First-principles data

formula & symmetry & case & method & result & observed \\
\hline
ZrRuSb & F-43m & neutral Sb vacancy, Sb-rich & r²SCAN & defect formation energy 2.89 eV & - \\
tetragonal Na3Ba4SiO & I4/mcm, No. 140 & - & r2SCAN+rVV10 & volume 39.4 Å³/atom & - \\
orthorhombic ordered Hf7.5Ti3.5W0.5Mo0.5O24 & Cmm2, No. 35 & - & r2SCANh & computed band gap with spin-orbit coupling 1.70 eV; density 7.96 g/cm³; energy above competing phases 58 meV/atom & - \\
orthorhombic ordered Ga0.2Al0.8N(530) surface & Cmc21, No. 36 & - & r²SCAN & surface energy 2.40 J/m2 & - \\
rhombohedral MgHf(BO3)2 & R-3, No. 148 & ion: Cu, by: interstitial, directions: 1 & a search for hops corrected in HSE06 (with a learned potential, which alone relaxed some or all structures) & migration barrier for interstitial Cu along the easiest path, by HSE06 0.49 eV & - \\
V8PtSi7As8 & P-4m2 & - & r²SCAN & energy of formation -0.44 eV/atom & - \\
MgPd2Zn & I4/mmm & - & r²SCAN & net moment 0.00 μB/atom & - \\
tetragonal TaNb2O6 & P42/mnm, No. 136 & - & r²SCAN & energy of formation -2.81 eV/atom & - \\
orthorhombic MnTiO4 & Cmmm, No. 65 & element: O, face: (0 1 0) & r2SCAN+U & energy of a vacancy of O in a face 0.60 eV & - \\
monoclinic Hf3Sn2O8 & P21/c, No. 14 & - & HSE & computed band gap 3.01 eV & - \\
trigonal SrTiTeO6 & P312, No. 149 & - & r²SCAN & volume 13.9 Å³/atom & - \\
tetragonal CsIn2SbSe2(001) surface & P-4m2, No. 115 & - & r2SCAN+rVV10 & surface energy 0.35 J/m2 & - \\
MnIn2 & P4/mmm & - & r²SCAN & volume 22.6 Å³/atom & - \\
cubic ordered Zr0.5Ti0.5N & Fd-3m, No. 227 & - & r²SCAN & energy of formation -1.89 eV/atom & - \\
triclinic MgMoO4 (magnesium molybdate) & P-1, No. 2 & - & r²SCAN & energy of formation -2.49 eV/atom & MgMoO4 (monoclinic, C2/m): formation enthalpy = -1400.4 kJ/mol (298 K) \\
Hf5Sb4 & P63/mcm & - & r²SCAN & density 11.78 g/cm³; energy above competing phases 92 meV/atom; cohesive energy 5.17 eV/atom; states at Fermi level 0.68 per eV per atom & - \\